Simulation summary

Task: estimate the LDA result for Zn3AsBr2Cl [Pm, #6] (remark: doubtful: it includes the strain energy of another functional's geometry).
Answer: energy of mixing ΔE_mix (reference states: Zn3AsCl3 and Zn3AsBr3, both in space group Pm) -0.456 meV per atom